PdRuNi2Ge2Si2 (space group Pm), 1 + 1 superlattice by DFT-PBE → density 7.811 g/cm³, mean distance to the nearest neighbour 2.374 Å, lattice constant a 5.650 Å, lattice constant b 3.172 Å, lattice constant c 6.244 Å, β of the conventional cell 90.30 °
Hf4CN3 (space group C2/m) by DFT-r2SCAN → density 13.59 g/cm³, mean distance to the nearest neighbour 2.255 Å, lattice constant a 10.66 Å, lattice constant b 3.212 Å, lattice constant c 5.564 Å, β of the conventional cell 99.97 °
CoIr (space group No. 166), 1 + 1 superlattice by DFT-PBE (remark: not the ground state) → density 16.12 g/cm³, mean distance to the nearest neighbour 2.605 Å, lattice constant a 2.666 Å, lattice constant c 12.61 Å, mean distance from Ir to its 12 nearest neighbours 2.635 Å, mean distance from Co to its 12 nearest neighbours 2.635 Å
PbSiSnGe (space group Pm), 2 + 2 superlattice by DFT-PBEsol → density 6.122 g/cm³, mean distance to the nearest neighbour 2.545 Å, lattice constant a 8.779 Å, lattice constant b 4.297 Å, lattice constant c 12.27 Å, β of the conventional cell 91.17 °
CdHgTe2 (space group No. 3), 1 + 1 superlattice by DFT-PBE → density 7.324 g/cm³, mean distance to the nearest neighbour 2.799 Å, lattice constant a 8.005 Å, lattice constant b 4.623 Å, lattice constant c 10.45 Å, β of the conventional cell 90.22 °
PdPt (space group No. 129), 2 + 2 superlattice by DFT-PBEsol → density 16.98 g/cm³, mean distance to the nearest neighbour 2.743 Å, lattice constant a 2.759 Å, lattice constant c 7.748 Å, mean distance from Pd to its 12 nearest neighbours 2.749 Å, mean distance from Pt to its 12 nearest neighbours 2.757 Å
Co2MoTa4W (space group No. 129), 2 + 2 superlattice by DFT-PBE → density 14.72 g/cm³, mean distance to the nearest neighbour 2.738 Å, lattice constant a 4.472 Å, lattice constant c 12.65 Å, mean distance from Mo to its 8 nearest neighbours 2.736 Å, mean distance from W to its 8 nearest neighbours 2.742 Å
GeSi (space group No. 119), 3 + 3 superlattice by DFT-PBE → density 3.807 g/cm³, mean distance to the nearest neighbour 2.413 Å, lattice constant a 3.964 Å, lattice constant c 16.77 Å, mean distance from Si to its 4 nearest neighbours 2.401 Å, mean distance from Ge to its 4 nearest neighbours 2.450 Å
MoS2Te2W (space group No. 156) by PBE+D3(BJ) → density 8.152 g/cm³, mean distance to the nearest neighbour 2.519 Å, lattice constant a 3.318 Å, lattice constant c 12.80 Å, mean distance from S to its 3 nearest neighbours 2.420 Å
Zn4S2TeSe (space group P-4m2), 2 + 2 superlattice by DFT-PBE → density 4.764 g/cm³, mean distance to the nearest neighbour 2.436 Å, lattice constant a 4.041 Å, lattice constant c 22.72 Å, mean distance from Se to its 4 nearest neighbours 2.477 Å, mean distance from Te to its 4 nearest neighbours 2.615 Å
WC-type TaC (space group P-6m2) by DFT-PBE → density 13.77 g/cm³, mean distance to the nearest neighbour 2.276 Å, lattice constant a 3.055 Å, lattice constant c 2.878 Å, mean distance from C to its 6 nearest neighbours 2.276 Å [measured: TaC (face-centred cubic, Fm-3m): density 14.3 g/cm³]
C2Cr2NbRu (space group No. 99) by DFT-PBE → density 7.909 g/cm³, mean distance to the nearest neighbour 1.980 Å, lattice constant a 3.088 Å, lattice constant c 7.087 Å, mean distance from C to its nearest neighbour 1.895 Å